Computed values

[r2SCAN meta-GGA] monoclinic Ta3Nb3O10F8 (Cm): Fermi velocity (RMS average) = 3.83 10⁵ m/s, Drude plasma frequency for E ∥ a = 2.43 eV, plasma frequency for light polarized along b = 3.04 eV, c-axis plasma frequency = 2.36 eV
[r2SCAN meta-GGA] Hf2CN (I41/amd): Fermi velocity (RMS average) = 9.44 10⁵ m/s, Drude plasma frequency for E ∥ a = 6.69 eV, plasma frequency for light polarized along b = 6.69 eV, c-axis plasma frequency = 5.20 eV
[r2SCAN meta-GGA] trigonal CuSe (copper monoselenide) (P-3m1): Fermi velocity (RMS average) = 4.09 10⁵ m/s, Drude plasma frequency for E ∥ a = 3.84 eV, plasma frequency for light polarized along b = 3.84 eV, c-axis plasma frequency = 2.50 eV
[r2SCAN meta-GGA] Au3Sn (Pm-3m): Fermi velocity (RMS average) = 10.73 10⁵ m/s, Drude plasma frequency for E ∥ a = 7.28 eV, plasma frequency for light polarized along b = 7.28 eV, c-axis plasma frequency = 7.28 eV
[r2SCAN meta-GGA] tetragonal Pt2Au4Ga (I4/mmm): Fermi velocity (RMS average) = 12.16 10⁵ m/s, Drude plasma frequency for E ∥ a = 7.23 eV, plasma frequency for light polarized along b = 7.23 eV, c-axis plasma frequency = 8.20 eV
[r2SCAN meta-GGA] Mg3Hg (Pm-3m): Fermi velocity (RMS average) = 11.83 10⁵ m/s, Drude plasma frequency for E ∥ a = 7.81 eV, plasma frequency for light polarized along b = 7.81 eV, c-axis plasma frequency = 7.81 eV
[r2SCAN meta-GGA] orthorhombic YPt (Cmcm): Fermi velocity (RMS average) = 5.60 10⁵ m/s, Drude plasma frequency for E ∥ a = 5.00 eV, plasma frequency for light polarized along b = 3.84 eV, c-axis plasma frequency = 5.95 eV
[r2SCAN meta-GGA] TaNbN2 (P-6m2): Fermi velocity (RMS average) = 3.63 10⁵ m/s, Drude plasma frequency for E ∥ a = 1.17 eV, plasma frequency for light polarized along b = 1.17 eV, c-axis plasma frequency = 0.89 eV
[r2SCAN meta-GGA] orthorhombic NiTe2 (nickel ditelluride) (Pnma): Fermi velocity (RMS average) = 5.11 10⁵ m/s, Drude plasma frequency for E ∥ a = 4.07 eV, plasma frequency for light polarized along b = 3.74 eV, c-axis plasma frequency = 3.68 eV
[r2SCAN meta-GGA] cubic PtGa4 (Im-3m): Fermi velocity (RMS average) = 10.00 10⁵ m/s, Drude plasma frequency for E ∥ a = 7.79 eV, plasma frequency for light polarized along b = 7.79 eV, c-axis plasma frequency = 7.79 eV
[r2SCAN meta-GGA] cubic ZnGa5O8 (F-43m): Fermi velocity (RMS average) = 6.62 10⁵ m/s, Drude plasma frequency for E ∥ a = 2.99 eV, plasma frequency for light polarized along b = 2.99 eV, c-axis plasma frequency = 2.99 eV
[r2SCAN meta-GGA] orthorhombic VCoB3 (Cmcm): Fermi velocity (RMS average) = 3.39 10⁵ m/s, Drude plasma frequency for E ∥ a = 3.93 eV, plasma frequency for light polarized along b = 2.70 eV, c-axis plasma frequency = 4.11 eV
[r2SCAN meta-GGA] tetragonal tin monophosphide: Fermi velocity (RMS average) = 13.88 10⁵ m/s, Drude plasma frequency for E ∥ a = 8.84 eV, plasma frequency for light polarized along b = 8.84 eV, c-axis plasma frequency = 2.86 eV
[r2SCAN meta-GGA] hexagonal SrCaGa4 (P6/mmm): Fermi velocity (RMS average) = 5.87 10⁵ m/s, Drude plasma frequency for E ∥ a = 4.40 eV, plasma frequency for light polarized along b = 4.40 eV, c-axis plasma frequency = 2.91 eV
[r2SCAN meta-GGA] B2 ScCu (Pm-3m): Fermi velocity (RMS average) = 5.73 10⁵ m/s, Drude plasma frequency for E ∥ a = 5.60 eV, plasma frequency for light polarized along b = 5.60 eV, c-axis plasma frequency = 5.60 eV
[r2SCAN meta-GGA] rhombohedral HfTiC2 (R-3m): Fermi velocity (RMS average) = 7.12 10⁵ m/s, Drude plasma frequency for E ∥ a = 3.74 eV, plasma frequency for light polarized along b = 3.74 eV, c-axis plasma frequency = 3.89 eV
[r2SCAN meta-GGA] rhombohedral ScZrTe3 (R3m): Fermi velocity (RMS average) = 3.87 10⁵ m/s, Drude plasma frequency for E ∥ a = 3.10 eV, plasma frequency for light polarized along b = 3.10 eV, c-axis plasma frequency = 0.67 eV
[r2SCAN meta-GGA] orthorhombic Ta2NbRu3 (Pmma): Fermi velocity (RMS average) = 4.75 10⁵ m/s, Drude plasma frequency for E ∥ a = 2.60 eV, plasma frequency for light polarized along b = 5.05 eV, c-axis plasma frequency = 4.82 eV
[r2SCAN meta-GGA] tetragonal CdIn2Sn (P4/mmm): Fermi velocity (RMS average) = 13.74 10⁵ m/s, Drude plasma frequency for E ∥ a = 9.21 eV, plasma frequency for light polarized along b = 9.21 eV, c-axis plasma frequency = 9.51 eV
[r2SCAN meta-GGA] cubic MgAg2Sn (Fm-3m): Fermi velocity (RMS average) = 8.91 10⁵ m/s, Drude plasma frequency for E ∥ a = 5.63 eV, plasma frequency for light polarized along b = 5.63 eV, c-axis plasma frequency = 5.63 eV
[r2SCAN meta-GGA] tetragonal Mg2AuGa8 (P4/mmm): Fermi velocity (RMS average) = 10.40 10⁵ m/s, Drude plasma frequency for E ∥ a = 7.80 eV, plasma frequency for light polarized along b = 7.80 eV, c-axis plasma frequency = 6.69 eV
[r2SCAN meta-GGA] Hg3Cd3In (I4mm): Fermi velocity (RMS average) = 12.71 10⁵ m/s
[r2SCAN meta-GGA] monoclinic HfZr5N5 (C2/m): Fermi velocity (RMS average) = 4.65 10⁵ m/s, Drude plasma frequency for E ∥ a = 3.46 eV, plasma frequency for light polarized along b = 4.47 eV, c-axis plasma frequency = 4.74 eV, intermediate plasma frequency ωp normalized to the smallest ωp = 1.4
[r2SCAN meta-GGA] D022-TiGa3: Fermi velocity (RMS average) = 6.49 10⁵ m/s, Drude plasma frequency for E ∥ a = 4.98 eV, plasma frequency for light polarized along b = 4.98 eV, c-axis plasma frequency = 4.49 eV
[r2SCAN meta-GGA] tetragonal Hf4CN3 (P4/mmm): Fermi velocity (RMS average) = 9.47 10⁵ m/s, Drude plasma frequency for E ∥ a = 7.59 eV, plasma frequency for light polarized along b = 7.59 eV, c-axis plasma frequency = 6.57 eV
[r2SCAN meta-GGA] Sn4Sb (I41/a): Fermi velocity (RMS average) = 5.91 10⁵ m/s, Drude plasma frequency for E ∥ a = 3.42 eV, plasma frequency for light polarized along b = 3.42 eV, c-axis plasma frequency = 3.57 eV
[r2SCAN meta-GGA] Sc3Te2Se (R-3m): Fermi velocity (RMS average) = 2.99 10⁵ m/s, Drude plasma frequency for E ∥ a = 3.04 eV, plasma frequency for light polarized along b = 3.04 eV, c-axis plasma frequency = 2.43 eV
[r2SCAN meta-GGA] hexagonal Au2SnSb (P-6m2): Fermi velocity (RMS average) = 9.99 10⁵ m/s, Drude plasma frequency for E ∥ a = 6.89 eV, plasma frequency for light polarized along b = 6.89 eV, c-axis plasma frequency = 6.06 eV
[r2SCAN meta-GGA] rock salt mercuric selenide (Fm-3m): Fermi velocity (RMS average) = 6.47 10⁵ m/s, Drude plasma frequency for E ∥ a = 5.20 eV, plasma frequency for light polarized along b = 5.20 eV, c-axis plasma frequency = 5.20 eV
[r2SCAN meta-GGA] cubic ScPb3 (Pm-3m): Fermi velocity (RMS average) = 8.32 10⁵ m/s, Drude plasma frequency for E ∥ a = 6.58 eV, plasma frequency for light polarized along b = 6.58 eV, c-axis plasma frequency = 6.58 eV
[r2SCAN meta-GGA] hexagonal ScTe (scandium monotelluride) (P63/mmc): Fermi velocity (RMS average) = 2.82 10⁵ m/s, Drude plasma frequency for E ∥ a = 2.49 eV, plasma frequency for light polarized along b = 2.49 eV, c-axis plasma frequency = 1.73 eV
[r2SCAN meta-GGA] orthorhombic Tl4Pb2Bi (Immm): Fermi velocity (RMS average) = 9.75 10⁵ m/s, Drude plasma frequency for E ∥ a = 6.67 eV, plasma frequency for light polarized along b = 6.12 eV, c-axis plasma frequency = 6.21 eV